{"formula": "AlB3N4", "sg": "Pm", "case": "uniaxial strain ε = -0.5% along [001]", "xc": "PBEsol on HSE06 bands + spin-orbit coupling", "isotropically averaged electron mobility μe at 300 K [cm²/(V s)]": 96.39, "longitudinal electron mobility (parallel to stress, 300 K) [cm²/(V s)]": 67.80, "mean transverse electron mobility (⊥ to the loading axis, 300 K) [cm²/(V s)]": 110.7, "directionally averaged hole mobility at 300 K [cm²/(V s)]": 33.93, "hole mobility parallel to the applied stress at 300 K [cm²/(V s)]": 36.65, "average μh normal to the stress axis at 300 K [cm²/(V s)]": 32.57}
{"formula": "Sn2GeSi5", "sg": "P-42m", "xc": "PBEsol on HSE06 bands + spin-orbit coupling", "isotropically averaged electron mobility μe at 300 K [cm²/(V s)]": 18280, "ab-plane electron mobility μe at T = 300 K [cm²/(V s)]": 16100, "longitudinal electron mobility (parallel to stress, 300 K) [cm²/(V s)]": 16100, "mean transverse electron mobility (⊥ to the loading axis, 300 K) [cm²/(V s)]": 19360}
{"formula": "SiGe", "sg": "P-6m2", "case": "+1% biaxial strain in the (0001) plane", "xc": "PBEsol on HSE06 bands + spin-orbit coupling", "isotropically averaged electron mobility μe at 300 K [cm²/(V s)]": 232.5, "mean electron mobility in the plane of strain at 300 K [cm²/(V s)]": 299.0, "μe,⊥(300 K) along the strain-plane normal [cm²/(V s)]": 99.67, "out-of-plane hole mobility at 300 K (normal to the strain plane) [cm²/(V s)]": 1707}
{"formula": "PtTiSi", "sg": "F-43m", "case": "at a pressure of 3 GPa", "xc": "PBEsol on HSE06 bands + spin-orbit coupling", "isotropically averaged electron mobility μe at 300 K [cm²/(V s)]": 265.3, "directionally averaged hole mobility at 300 K [cm²/(V s)]": 66.49}
{"formula": "HfSSe", "sg": "P3m1", "case": "-3% biaxial strain in the (0001) plane", "xc": "PBEsol on HSE06 bands + spin-orbit coupling", "remark": "doubtful: differences from other cells or methods may come from unequal k-meshes, smearings or other settings", "isotropically averaged electron mobility μe at 300 K [cm²/(V s)]": 49.51, "mean electron mobility in the plane of strain at 300 K [cm²/(V s)]": 60.40, "μe,⊥(300 K) along the strain-plane normal [cm²/(V s)]": 27.73, "directionally averaged hole mobility at 300 K [cm²/(V s)]": 101.8, "mean in-plane hole mobility at 300 K (plane of strain) [cm²/(V s)]": 138.3, "out-of-plane hole mobility at 300 K (normal to the strain plane) [cm²/(V s)]": 28.70}
{"formula": "Zn3WN4", "sg": "I-42m", "case": "-2% biaxial strain in the (100) plane", "xc": "PBEsol on HSE06 bands + spin-orbit coupling", "isotropically averaged electron mobility μe at 300 K [cm²/(V s)]": 73.79, "mean electron mobility in the plane of strain at 300 K [cm²/(V s)]": 58.47, "μe,⊥(300 K) along the strain-plane normal [cm²/(V s)]": 104.4, "directionally averaged hole mobility at 300 K [cm²/(V s)]": 67.68, "mean in-plane hole mobility at 300 K (plane of strain) [cm²/(V s)]": 74.19, "out-of-plane hole mobility at 300 K (normal to the strain plane) [cm²/(V s)]": 54.66}
{"formula": "Li2CsP", "sg": "R-3m", "xc": "PBEsol on HSE06 bands + spin-orbit coupling", "isotropically averaged electron mobility μe at 300 K [cm²/(V s)]": 79.07, "ab-plane electron mobility μe at T = 300 K [cm²/(V s)]": 70.16, "c-axis electron mobility at 300 K [cm²/(V s)]": 96.88}
{"formula": "LiNaSe", "sg": "F-43m", "xc": "PBEsol on HSE06 bands + spin-orbit coupling", "isotropically averaged electron mobility μe at 300 K [cm²/(V s)]": 77.01}
{"formula": "AlB3P4", "sg": "Cm", "case": "-0.8% biaxial strain in the (010) plane", "xc": "PBEsol on HSE06 bands + spin-orbit coupling", "isotropically averaged electron mobility μe at 300 K [cm²/(V s)]": 480.8, "mean electron mobility in the plane of strain at 300 K [cm²/(V s)]": 485.4, "μe,⊥(300 K) along the strain-plane normal [cm²/(V s)]": 471.6}
{"formula": "GeInSbSe", "sg": "P3m1", "xc": "PBEsol on HSE06 bands + spin-orbit coupling", "isotropically averaged electron mobility μe at 300 K [cm²/(V s)]": 2832, "ab-plane electron mobility μe at T = 300 K [cm²/(V s)]": 2375, "c-axis electron mobility at 300 K [cm²/(V s)]": 3745, "directionally averaged hole mobility at 300 K [cm²/(V s)]": 638.7, "hole mobility within the (001) plane at 300 K [cm²/(V s)]": 306.5, "hole mobility parallel to c at T = 300 K [cm²/(V s)]": 1303}
{"formula": "GaCaPO", "sg": "P3m1", "xc": "PBEsol on HSE06 bands + spin-orbit coupling", "isotropically averaged electron mobility μe at 300 K [cm²/(V s)]": 113.5, "ab-plane electron mobility μe at T = 300 K [cm²/(V s)]": 150.7, "c-axis electron mobility at 300 K [cm²/(V s)]": 39.19, "directionally averaged hole mobility at 300 K [cm²/(V s)]": 79.58, "hole mobility within the (001) plane at 300 K [cm²/(V s)]": 110.3, "hole mobility parallel to c at T = 300 K [cm²/(V s)]": 18.03}
{"formula": "Ca3BeN2O", "sg": "P4/mmm", "xc": "PBEsol on HSE06 bands + spin-orbit coupling", "isotropically averaged electron mobility μe at 300 K [cm²/(V s)]": 136.0, "ab-plane electron mobility μe at T = 300 K [cm²/(V s)]": 128.6, "c-axis electron mobility at 300 K [cm²/(V s)]": 150.6}
{"formula": "4H-SnS2", "sg": "P63mc", "case": "at 3 GPa", "xc": "PBEsol on HSE06 bands + spin-orbit coupling", "isotropically averaged electron mobility μe at 300 K [cm²/(V s)]": 144.2, "ab-plane electron mobility μe at T = 300 K [cm²/(V s)]": 140.5, "c-axis electron mobility at 300 K [cm²/(V s)]": 151.7, "directionally averaged hole mobility at 300 K [cm²/(V s)]": 20.72, "hole mobility within the (001) plane at 300 K [cm²/(V s)]": 5.110, "hole mobility parallel to c at T = 300 K [cm²/(V s)]": 51.95, "lab value": "SnS2 (P-3m1): electron mobility = 46 cm²/(V s) (single crystal, 298 K, n-type, vapor transport, annealed 500 C in sulfur), electron mobility = 46 cm²/(V s) (single crystal, 298 K, n-type, vapor transport, annealed 500 C in <1 atm sulfur)"}
{"formula": "B3N2P", "sg": "I-4m2", "case": "at a pressure of 9 GPa", "xc": "PBEsol on HSE06 bands + spin-orbit coupling", "isotropically averaged electron mobility μe at 300 K [cm²/(V s)]": 574.1, "ab-plane electron mobility μe at T = 300 K [cm²/(V s)]": 533.6, "c-axis electron mobility at 300 K [cm²/(V s)]": 655.0, "directionally averaged hole mobility at 300 K [cm²/(V s)]": 187.0, "hole mobility within the (001) plane at 300 K [cm²/(V s)]": 235.5, "hole mobility parallel to c at T = 300 K [cm²/(V s)]": 90.03}
{"formula": "chalcopyrite MgSiN2", "xc": "PBEsol on HSE06 bands + spin-orbit coupling", "isotropically averaged electron mobility μe at 300 K [cm²/(V s)]": 279.5, "ab-plane electron mobility μe at T = 300 K [cm²/(V s)]": 290.3, "c-axis electron mobility at 300 K [cm²/(V s)]": 257.9, "mean electron mobility in the plane of strain at 300 K [cm²/(V s)]": 290.3, "μe,⊥(300 K) along the strain-plane normal [cm²/(V s)]": 257.9}
{"formula": "CaSrGe", "sg": "F-43m", "xc": "PBEsol on HSE06 bands + spin-orbit coupling", "isotropically averaged electron mobility μe at 300 K [cm²/(V s)]": 77.84}
{"formula": "SnHfO4", "sg": "Cmmm", "case": "-0.75% biaxial strain parallel to (100)", "xc": "PBEsol on HSE06 bands + spin-orbit coupling", "isotropically averaged electron mobility μe at 300 K [cm²/(V s)]": 180.0, "mean electron mobility in the plane of strain at 300 K [cm²/(V s)]": 181.4, "μe,⊥(300 K) along the strain-plane normal [cm²/(V s)]": 177.1}
{"formula": "In2ScN3", "sg": "P3m1", "case": "+2% biaxial strain parallel to (0001)", "xc": "PBEsol on HSE06 bands + spin-orbit coupling", "isotropically averaged electron mobility μe at 300 K [cm²/(V s)]": 1415, "mean electron mobility in the plane of strain at 300 K [cm²/(V s)]": 1610, "μe,⊥(300 K) along the strain-plane normal [cm²/(V s)]": 1024, "directionally averaged hole mobility at 300 K [cm²/(V s)]": 32.33, "mean in-plane hole mobility at 300 K (plane of strain) [cm²/(V s)]": 46.67, "out-of-plane hole mobility at 300 K (normal to the strain plane) [cm²/(V s)]": 3.650}
{"formula": "ordered Mg0.75Zn0.25O", "sg": "Pmm2", "xc": "PBEsol on HSE06 bands + spin-orbit coupling", "isotropically averaged electron mobility μe at 300 K [cm²/(V s)]": 228.7}
{"formula": "Al2PAs", "sg": "P-4m2", "case": "at 8 GPa", "xc": "PBEsol on HSE06 bands + spin-orbit coupling", "isotropically averaged electron mobility μe at 300 K [cm²/(V s)]": 948.1, "ab-plane electron mobility μe at T = 300 K [cm²/(V s)]": 803.2, "c-axis electron mobility at 300 K [cm²/(V s)]": 1238, "directionally averaged hole mobility at 300 K [cm²/(V s)]": 195.0, "hole mobility within the (001) plane at 300 K [cm²/(V s)]": 204.7}
{"formula": "BeCN2", "sg": "I-4m2", "case": "+4.5% biaxial strain parallel to (001)", "xc": "PBEsol on HSE06 bands + spin-orbit coupling", "isotropically averaged electron mobility μe at 300 K [cm²/(V s)]": 96.55, "mean electron mobility in the plane of strain at 300 K [cm²/(V s)]": 41.35, "μe,⊥(300 K) along the strain-plane normal [cm²/(V s)]": 207.0, "directionally averaged hole mobility at 300 K [cm²/(V s)]": 87.18, "out-of-plane hole mobility at 300 K (normal to the strain plane) [cm²/(V s)]": 172.6}
{"formula": "BeGeAs2", "sg": "I-42d", "xc": "PBEsol on HSE06 bands + spin-orbit coupling", "isotropically averaged electron mobility μe at 300 K [cm²/(V s)]": 449.0, "ab-plane electron mobility μe at T = 300 K [cm²/(V s)]": 541.2, "c-axis electron mobility at 300 K [cm²/(V s)]": 264.5, "directionally averaged hole mobility at 300 K [cm²/(V s)]": 713.4, "hole mobility within the (001) plane at 300 K [cm²/(V s)]": 753.7, "hole mobility parallel to c at T = 300 K [cm²/(V s)]": 632.7}
{"formula": "RbTlS", "sg": "P3m1", "xc": "PBEsol on HSE06 bands + spin-orbit coupling", "isotropically averaged electron mobility μe at 300 K [cm²/(V s)]": 85.22, "ab-plane electron mobility μe at T = 300 K [cm²/(V s)]": 85.09, "c-axis electron mobility at 300 K [cm²/(V s)]": 85.50}
{"formula": "ordered Hg0.25Zn0.75S", "sg": "P-43m", "xc": "PBEsol on HSE06 bands + spin-orbit coupling", "isotropically averaged electron mobility μe at 300 K [cm²/(V s)]": 384.0, "directionally averaged hole mobility at 300 K [cm²/(V s)]": 26.18}